1. Fe3PtNi2 (space group Cmmm): DFT-PBEsol net moment 1.60 μB/atom
2. VAl2F4 (space group I4/mmm): DFT-PBEsol net moment 0.32 μB/atom
3. trigonal Ti-Co-Cu compound Ti3Co2Cu (space group P-3m1, No. 164): DFT-r2SCAN net moment 0.15 μB/atom
4. tetragonal Mn-In compound MnIn2 (space group P4/mmm, No. 123): DFT-r2SCAN net moment 1.13 μB/atom
5. Mg3CoMn6O16 (space group P3m1): DFT-PBEsol (remark: not the ground state) net moment 0.81 μB/atom
6. monoclinic manganese bismuth iodide Mn3BiI3 (space group Pm, No. 6), at the lattice parameters of Zn3BiI3: DFT (LDA) net moment 2.01 μB/atom
7. hexagonal titanium cobalt germanide TiCoGe (space group P-62m, No. 189), (0001) in-plane biaxial strain of +1.2%: WC net moment 0.12 μB/atom
8. monoclinic Ti4SiGe3 (space group Cm, No. 8), at the lattice parameters of Sn4SiGe3: HISS net moment 0.49 μB/atom